Calculated properties

| Crystal | Space group | System | Method | Remark | Result | lab value |
|---|---|---|---|---|---|---|
| Cu2PtSi | Pmmn | - | DFT-r2SCAN | - | magnetic moment 0.00 Bohr magnetons per atom | - |
| Rh(NO$_{2}$)$_{3}$ | P6$_{3}$ | - | the RPA on formation and cohesion (on r2SCAN's orbitals) | - | atomisation energy per atom within the random phase approximation (RPA) 3.68 eV/atom; RPA formation energy -0.21 eV/atom | - |
| Li$_{2}$CdSnGe | Imma | (1 0 1) surface plane | DFT-r2SCAN | - | E$_{surf}$ 0.55 J m-2 | - |
| Fe$_{8}$Si | R$\bar{3}$ | (21$\bar{3}$1) surface plane | DFT-r2SCAN | - | E$_{surf}$ 2.52 J m-2 | - |
| Zn3Bi | P3 | - | r2SCAN+rVV10 | - | magnetic moment 0.00 Bohr magnetons per atom | - |
| CuNi$_{2}$O$_{3}$ | Ama2 | - | r2SCAN+U | - | maximum altermagnetic spin splitting 0.46 eV; average altermagnetic spin splitting 0.089 eV; energy of the lowest non-altermagnetic order relative to the lowest altermagnetic order 0.9 meV per magnetic atom | - |
| cobalt metastannate | P6$_{3}$mc | - | r2SCAN+U | - | formation energy -1.51 eV/atom | - |
| Co6RhPt | Pmma | - | DFT-r2SCAN | - | bulk modulus B$_{0}$ 229 GPa | - |
| Mg3AgSb3 | P3m1 | - | r2SCAN+rVV10 | - | calculated density 5.18 g/cm^3; E$_{compound}$ − E$_{competing}$ phases 41 meV/atom; cohesive energy of the solid 2.74 eV/atom; D(E$_{F}$) 0.14 per eV per atom | - |
| PdGa$_{2}$O$_{5}$ | C2/m | - | DFT-r2SCAN | - | calculated direct gap E$_{g}$^dir 2.13 eV | - |
| Ni$_{2}$MoO$_{5}$ | P$\bar{1}$ | - | r2SCAN+U | - | formation energy -1.51 eV/atom | - |
| SmNi3Al4O12 | Im-3 | - | DFT-r2SCAN | 4f moments left out | magnetic moment 0.15 Bohr magnetons per atom | - |
| Be$_{2}$AsN$_{3}$ | Cmc2$_{1}$ | - | r2SCAN+rVV10 | - | calculated density 4.37 g/cm^3; E$_{compound}$ − E$_{competing}$ phases -38 meV/atom; cohesive energy of the solid 4.95 eV/atom | - |
| Ga2SbAs3 | P3m1 | - | r2SCAN+rVV10 | - | calculated density 5.69 g/cm^3; E$_{compound}$ − E$_{competing}$ phases 49 meV/atom; cohesive energy of the solid 3.26 eV/atom; D(E$_{F}$) 0.06 per eV per atom | - |
| InSi | P$\bar{3}$m1 | - | DFT-r2SCAN | - | cell volume per atom 23.8 Å³ per atom | - |
| Ba2Ti3V2O9 | Amm2 | - | r2SCAN+U | the magnetic order is undecided | maximum on-site magnetic moment 1.49 μB; magnetic polarization J 0.05 T; absolute value of the spin polarization at E$_{F}$ 41 %; magnetic energy difference ΔE = E$_{other}$ − E$_{FM}$ (lowest-energy other order) -248.2 meV per magnetic atom | - |
| ScZnIn | F$\bar{4}$3m | (1 0 0) surface plane | DFT-r2SCAN | - | E$_{surf}$ 1.43 J m-2 | - |
| trimanganese tellurate | R3 | - | r2SCAN+U | the magnetic order is undecided | maximum on-site magnetic moment 4.20 μB; magnetic polarization J 0.50 T; magnetic energy difference ΔE = E$_{other}$ − E$_{FM}$ (lowest-energy other order) -28.7 meV per magnetic atom | - |
| K$_{3}$Li$_{2}$Ti$_{2}$F$_{11}$ | P4mm | - | r2SCAN+U | the magnetic order is undecided | maximum on-site magnetic moment 0.70 μB; magnetic polarization J 0.03 T | - |
| Ti$_{2}$Ru$_{2}$Si | P$\bar{3}$m1 | - | PET-MAD, harmonic, on a structure that the potential relaxed and DFT didn't | - | MLIP-predicted lowest ω$_{opt}$(Γ) (< 0 if imaginary) 24 cm⁻¹; maximum phonon frequency at Γ from a machine-learned interatomic potential (no NAC) 410 cm⁻¹; MLIP-predicted frequency of the softest cell-doubling mode (negative for an unstable mode) 11 cm⁻¹; frequency of the most unstable phonon mode with a machine-learned interatomic potential (negative, or 0 if all modes are stable) 0 cm⁻¹; highest phonon wavenumber calculated with a machine-learning force field 439 cm⁻¹; mean phonon frequency ⟨ω⟩ (MLIP) 231 cm⁻¹ | - |
| molybdenum(IV) fluoride | I4/m | - | r2SCAN+U+rVV10 | - | maximum on-site magnetic moment 0.99 μB; magnetic polarization J 0.00 T; magnetic energy difference ΔE = E$_{other}$ − E$_{FM}$ (lowest-energy other order) -44 meV per magnetic atom | - |
| YGe$_{3}$N$_{5}$ | Pna2$_{1}$ | - | DFT-r2SCAN | - | calculated density 5.55 g/cm^3; E$_{compound}$ − E$_{competing}$ phases 52 meV/atom; cohesive energy of the solid 4.92 eV/atom | - |
| Nb$_{5}$Ru$_{4}$B | P2$_{1}$/m | - | DFT-r2SCAN | - | cell volume per atom 14.9 Å³ per atom | - |
| strontium difluoride | Pnma | - | DFT-r2SCAN | - | modulus of rigidity (G) 30 GPa; E 78 GPa | SrF2 (Fm-3m): shear modulus = 34.6 GPa (300 K, Hill average of single-crystal elastic constants), Young's modulus = 88 GPa (298 K) |
| SrMnWO$_{6}$ | P6$_{3}$22 | - | r2SCAN+U | the magnetic order is undecided | maximum on-site magnetic moment 2.62 μB; magnetic polarization J 0.00 T; magnetic energy difference ΔE = E$_{other}$ − E$_{FM}$ (lowest-energy other order) 0.0 meV per magnetic atom | - |
| Bi$_{4}$O$_{5}$S | Aea2 | - | r2SCAN+rVV10 | - | magnetic moment 0.00 Bohr magnetons per atom | - |
| DyV$_{2}$O$_{4}$ | Fddd | - | r2SCAN+U | - | bulk modulus B$_{0}$ 180 GPa | - |
| LiMn$_{2}$Sn | I4/mmm | - | DFT-r2SCAN | - | formation energy -0.11 eV/atom | - |
| BaSrY$_{2}$S$_{5}$ | Pbam | - | DFT-r2SCAN | - | calculated density 3.88 g/cm^3; E$_{compound}$ − E$_{competing}$ phases 50 meV/atom; cohesive energy of the solid 5.42 eV/atom | - |
| Ti$_{4}$PbSiC$_{2}$ | P$\bar{6}$m2 | - | DFT-r2SCAN | - | modulus of rigidity (G) 102.4 GPa; E 250 GPa | - |
| CaSeO3 | R3c | - | r2SCAN+U | - | calculated direct gap E$_{g}$^dir 3.93 eV | - |
| NbVN$_{2}$ | P6$_{3}$/mmc | - | DFT-PBEsol | - | maximum on-site magnetic moment 0.68 μB; magnetic polarization J 0.00 T; absolute value of the spin polarization at E$_{F}$ 0.00 %; magnetic energy difference ΔE = E$_{other}$ − E$_{FM}$ (lowest-energy other order) -13 meV per magnetic atom | - |